Task: estimate the HSE06 result for MoCo3 (space group Pmmn).
Answer: theoretical energy band gap 0.00 eV